Calculated properties

[rev-vdW-DF2] MoS3SeTa (P3m1, #156): unit cell dimension a = 3.276 angstrom, lattice parameter c = 12.44 angstrom
[RPBE] Cd4S3Te (P-43m, #215): arithmetic mean of the Voigt and Reuss shear moduli = 13.31 GPa, E_VRH = 36.12 GPa, ΔE_mix vs. F-43m CdTe and F-43m CdS = 31.97 meV per atom, polycrystalline Poisson's ratio ν (Hill average) = 0.357, longitudinal sound velocity v_l (polycrystalline) = 3.563 km s⁻¹, speed of sound (shear waves, polycrystal) = 1.682 km s⁻¹
[DFT (PBEsol)] Ta, (110)-oriented slab, around 14 angstroms thick, outermost tantalum swapped out for tungsten: electronic DOS in a window of about ±0.2 eV centered on the Fermi energy = 1.149 states/eV per atom
[MACE-MPA-0 (machine-learned potential)] manganese selenide (MnSe) (Fm-3m, #225), (001)-oriented surface, 5.2 Å thick (remark: not the ground state): surface energy per unit area = 0.20 J m-2